DFT results

- B4P2AsSb in No. 38, at 5 GPa: r2SCAN distance from arsenic to the furthest atom in its first coordination sphere 2.086 Å, relative change in volume ΔV/V0 -3.253 %
- MgAgCa2 in No. 38: r2SCAN (remark: without LO-TO splitting) ω_max(Γ) 237 cm⁻¹
- AlSCl in P3m1, +1.5% uniaxial strain along [1-100], other dimensions held: rVV10 lowest optical phonon frequency at Γ (imaginary shown as negative) 75.74 cm⁻¹
- Sc4Ga2N in I4/mmm: vdW-DF2 formation energy -0.9 eV atom⁻¹
- lanthanum diselenide in No. 71, +2.25% biaxial strain in the (010) plane: HSE06 average volume per atom 31 Å^3/atom
- disilver selenide in No. 164: r2SCAN theoretical density 7.930 g/cc, ⟨dNN⟩ 2.737 Å, unit cell dimension a 4.258 Å, c 3.930 Å, mean distance d_avg of the 6 nearest atoms from the Ag site 2.814 Å [experiment: Ag2Se (P212121): density = 8 g/cm³]
- Al3ZnSc3Si2 in No. 189: mTASK density of states within about 0.2 eV of the Fermi energy 0.425 states/eV per atom
- CuAg2Mg in No. 139: LDA formation energy -0.1 eV atom⁻¹
- CaMgSc4In6 in C2/m: r2SCAN theoretical density 5.549 g/cc, ⟨dNN⟩ 3.101 Å, unit cell dimension a 8.668 Å, lattice parameter b 9.161 Å, c 7.358 Å, conventional unit-cell parameter β 107.1 deg
- TiIr2Cu in P4/mmm: PET-OMAD-S (machine-learned potential) G_VRH 117.2 GPa, isotropic Young's modulus in the Voigt–Reuss–Hill (VRH) scheme 302.1 GPa, elastic tensor component C11 367.4 GPa, elastic tensor component C12 168.2 GPa, elastic tensor component C13 184.0 GPa, elastic tensor component C33 340.4 GPa
- boron monophosphide in No. 187, -3% uniaxial strain along [1-100]: rVV10 strain energy Es 17.61 meV per atom, σ_uniaxial (tensile > 0) -11.39 GPa
- Mn2Ge in P63/mmc, +0.5% biaxial strain in the (0001) plane: rev-vdW-DF2 net magnetization 1.4 μ_B/atom
- Ti2Si2TeSe in P4mm: PBEsol density of states within about 0.2 eV of the Fermi energy 0.206 states/eV per atom, G_VRH 62.95 GPa, isotropic Young's modulus in the Voigt–Reuss–Hill (VRH) scheme 150.9 GPa, elastic tensor component C11 231.3 GPa, elastic tensor component C12 71.75 GPa, elastic tensor component C13 59.84 GPa
- Ga6PNSb4 in No. 21: MACE-MPA-0 (machine-learned potential) vL (polycrystal) 4.113 km/s, transverse elastic wave velocity in the polycrystal 2.121 km/s, Debye temperature from elastic constants 243.2 K
- Cu2Sr in No. 191, on the lattice of SrZn2: HSE06 (remark: without LO-TO splitting) ω_max(Γ) 108 cm⁻¹
- B5P3AsSb in No. 160, +5.4% shear strain between [1-100] and [0001]: HSE06 strain energy Es 14.86 meV per atom, shearing stress 6.635 GPa